Calculated properties

A neutral native Rh interstitial (Rhᵢ) in Rh₂Al₃ (space group No. 164) (in the aluminum-rich limit, using a cell of 30 atoms) was studied in DFT (r2SCAN), where its formation energy equals -0.9 eV.
The (110) surface of Rb3RhH6 (space group Fm-3m) (9.1 Å film) was studied in optB86b-vdW, where its electron affinity χ equals 2.3 eV.
Ti₂GaC (space group No. 166) was studied in DFT (r2SCAN), where its density of electronic states g(E) within roughly 0.4 eV on either side of the Fermi level equals 0.361 states/eV per atom.
Within vdW-DF-cx, Cd₃S₂Te(11-20) surface (space group No. 156) (10.7 Å slab) is found to have a valence band maximum below the vacuum level of 5.4 eV.
A film with its surfaces parallel to the (001) planes of Sc₂TaNbGe₂ (thickness ≈ 15 Å, Zr substituted for the outermost Sc) was studied in HISS, where its density of electronic states g(E) within roughly 0.2 eV on either side of the Fermi level equals 0.799 states/eV per atom.
Within rMS-RPBEl, φ-AgIn₂ (space group No. 140) is found to have a density of electronic states g(E) within roughly 0.4 eV on either side of the Fermi level of 0.377 states/eV per atom.
Within optB88-vdW, Sc₇Ga₃N₂ (space group No. 65) is found to have a density of electronic states g(E) within roughly 0.4 eV on either side of the Fermi level of 0.505 states/eV per atom.
The (100) surface of ZrPd3 (space group I4/mmm) (5.9 Å film) was studied in EAM (force field), where its surface formation energy equals 1.7 J/m^2.
Ba₂SrFe₃O₉ (space group No. 164) was studied in DFT (PBEsol), where its net magnetic moment μ equals 0.7 Bohr magnetons per atom.
W₉Mo₂Si₁₆ (space group No. 1) (well-separated dopants) was studied in DFT (PBEsol) (remark: doubtful), where its E(pair) − E(isolated defects) equals -0.645 eV.
HgMoNi₂ (space group No. 123) was studied in DFT (PBEsol), where its elastic modulus C33 equals 227.4 GPa, its elastic modulus C44 equals 85.04 GPa, its polycrystalline Poisson's ratio ν (Hill average) equals 0.337, its longitudinal wave speed c_L in a polycrystal equals 4.745 km/s, its shear sound speed (polycrystalline) equals 2.354 km/s and its elastic Debye temperature θ_D equals 327.8 K.
Within OFR2, CoGa₂Al₆(10-10) surface (space group No. 189) (11.8 Å slab) is found to have a density of electronic states g(E) within roughly 0.2 eV on either side of the Fermi level of 0.406 states/eV per atom.
Sr₃BiS₄ (space group No. 139) was studied in MACE-MPA-0 (machine-learned potential), where its V/N equals 27 Å³/atom.
NaLiMn₂Cl₆ (space group No. 146) was studied in r²SCANh, where its computed band-gap energy equals 4.7 eV.
The neutral Zn vacancy (VZn) (site 5 of 6) in MgZn₆O₇ (space group No. 160) (42-atom supercell) was studied in PBE0 (remark: doubtful: the run may have ended in a false, metastable or unconverged electronic or spin state), where its computed width of the largest electronic gap close to E_F equals 1.498 eV and its computed energy of the lowest unoccupied state relative to the highest occupied state equals 0.171 eV.
The (100) surface of Pd2Cu2InSn (space group I4mm) (5.6 Å film) was studied in DFT (r2SCAN), where its vacuum work function equals 4.4 eV.
Within r²SCAN+SOC, Ti substituting for Y in YNi3Zn2 (space group Cmmm) (1 in 6) is found to have a substitutional energy of 1.4 eV.
Y substituting for Pu (next to 6 B, 2 Pu and 12 Rh) in Pu2Ir3Rh3B4 (space group P6/mmm) (1 in 4) was studied in DFT (PBEsol), where its lattice constant a equals 5.435 angstrom, its lattice parameter c equals 12.24 angstrom, its ⟨d⟩ from the doped site to its 20 NNs equals 3.115 angstrom and its per-atom volume change ΔV/V_0 equals 0.168 %.
A substitutional N impurity at the O site (NO) (site 1 of 3) in Ca₂HfPbO₆ (space group No. 14) (sublattice concentration 1/24) was studied in DFT (r2SCAN), where its computed width of the largest electronic gap close to E_F equals 1.333 eV and its computed energy of the lowest unoccupied state relative to the highest occupied state equals 1.333 eV.
Zr₃NbC₂N₂(11-20) surface (space group No. 187) (6.3 Å slab) was studied in HISS, where its computed band-gap energy equals 0.0 eV.
Within optB88-vdW, the neutral Y vacancy (VY) in YPd₅Ga (space group No. 123) (28-atom supercell) is found to have a density of electronic states g(E) within roughly 0.4 eV on either side of the Fermi level of 0.653 states/eV per atom.
Within DFT (PBEsol), the neutral Cr vacancy (VCr) in Mo₂Cr₃Fe (space group No. 166) (24-atom supercell, elemental reference states) is found to have a formation energy of 2.0 eV.
TiSi(100) surface (space group No. 65) (9.0 Å slab) was studied in HSEsol, where its vacuum work function equals 3.9 eV.
A substitutional S impurity at the Te site (STe) (next to 3 Cu and 1 Sn) in Cu₂SnTe₃ (space group No. 8) (sublattice concentration 1/15) was studied in DFT (LDA) (remark: doubtful: it includes the strain energy of another functional's geometry), where its substitutional energy equals -0.7 eV.
Within PET-OMat-S (machine-learned potential), Rh₄Ni₃Ge(100) surface (space group No. 139) (3.8 Å slab) is found to have a surface formation energy of 1.9 J/m^2.
A neutral Zn-on-Te antisite (site 5 of 5) in Mg2Zn4SeTe5 (space group P3m1) (36-atom cell) was studied in DFT (r2SCAN) (remark: doubtful), where its total magnetic moment per cell equals 2 μ_B.
A substitutional B impurity at the N site (BN) (4-fold site) in Hf₄N₅ (space group No. 87) (sublattice concentration 1/20) was studied in r²SCAN+SOC (remark: doubtful: it includes the strain energy of another functional's geometry), where its substitutional energy equals 4.3 eV.
Within hybrid DFT (HSE06), Si substituting for Ti in gamma-TiAl (space group P4/mmm) (1 in 16) is found to have a density of electronic states g(E) within roughly 0.4 eV on either side of the Fermi level of 0.529 states/eV per atom.
Cs₄Tl₂Rh₂BrCl₁₁ (space group No. 6) (small pair separation) was studied in r²SCAN+SOC (remark: doubtful: it includes the strain energy of another functional's geometry), where its E(pair) − E(isolated defects) equals -0.004 eV.
Within DFT (r2SCAN), Ba₂CdZnO₂S₂(11-20) surface (space group No. 156) (6.1 Å slab) is found to have an electron affinity χ of 2.1 eV.
Sc₅FeZn₄(110) surface (space group No. 123) (4.6 Å slab) was studied in DFT (PBEsol), where its density of electronic states g(E) within roughly 0.2 eV on either side of the Fermi level equals 1.260 states/eV per atom.
The neutral Ga vacancy (VGa) (3-fold site) in Ba₆Ga₅N (space group No. 167) (24-atom supercell) was studied in hybrid DFT (HSE06), where its density of electronic states g(E) within roughly 0.4 eV on either side of the Fermi level equals 0.439 states/eV per atom.